DFT results

Q: What does PET-OMat-S (machine-learned potential) give for a neutral titanium vacancy (V_Ti) in Ti₆AgAu (Fm3̄m) (32-atom supercell, referenced to the pure elements)?
A: The ΔE_f is 1.80 eV.